When the (101) surface of Pt5Zn (P4/mmm) (10.7 Å film) is calculated with vdW-DF3-opt2 (remark: doubtful: it includes the strain energy of another functional's geometry), the surface energy γ is 2.03 J/m².

We ran DFT (PBEsol) on PtCo$_{4}$(110) (No. 87) (4.0 Å thick film) and found that its surface energy γ is 2.94 J/m².

We ran r²SCAN+rVV10 on Al$_{2}$NiLu(110) (No. 63) (11.1 Å thick film) and found that its surface energy γ is 2.12 J/m².

We ran PET-OMat-S+D3(BJ) (machine-learned potential) on InAgSTe(010) (No. 9) (13.0 Å thick film) and found that its surface energy γ is 0.47 J/m².